Calculations on BaMg2O3 in Immm, #71 with the RPA on formation and cohesion (on r²SCAN's orbitals) yield a ΔE_f^RPA of -2.93 eV per atom and a cohesive energy in the random-phase approximation of 4.92 eV per atom.

With r2SCAN meta-GGA, we obtain for the (10-13) face of MnFe4Ga in P-3m1, #164 a surface energy of 2.22 J/m2.

With diffusion Monte Carlo on cohesion (with LDA's fixed nodes, against r²SCAN+rVV10), we obtain for BaCa2P2 in P-3m1, #164 a diffusion Monte Carlo correction to the cohesive energy of -0.30 eV per atom.

With r²SCAN+U, we obtain for BiMgVO5 in P21/c a net spin moment of 0.00 μB per atom.

With r2SCAN meta-GGA, we obtain for the (10-12) surface of Ba3MnN3 in P63/m a work function Φ of 2.05 eV.

With r2SCAN meta-GGA, we obtain for Sc6As5Te in C2/m, #12 a bulk elastic modulus of 88 GPa.

With the RPA on the volume (on r²SCAN's orbitals), we obtain for V3Al in Pm-3n a V_RPA of 13.41 Å³/atom.

With r2SCAN meta-GGA, we obtain for NaTlO2 in R-3m, #166 a density of 8.03 g/cm³, a decomposition energy (negative if stable) of -152 meV atom⁻¹ and a cohesion energy of 3.41 eV per atom.

With r2SCAN meta-GGA, we obtain for the (001) face of Pd5P in C2/m, #12 a surface energy of 1.43 J/m2.

Experiment gives the (110) surface of InP (F-43m) a surface energy of 0.86 J/m² ((110) face, fracture surface energy). With r2SCAN meta-GGA, we obtain for the (110) surface of zinc-blende InP in F-43m a surface energy of 0.72 J/m2.

Calculations on epsilon-Fe5Al8 with r2SCAN meta-GGA yield a formation enthalpy of -0.21 eV per atom.

Calculations on Sr4Ti3Nb2O15 in R-3m, #166 with G0W0 from r²SCAN yield a minimum direct G0W0 band gap (r2SCAN starting point) of 3.47 eV and an energy of the minimum direct gap above E_g in r²SCAN-based G₀W₀ of 0.08 eV.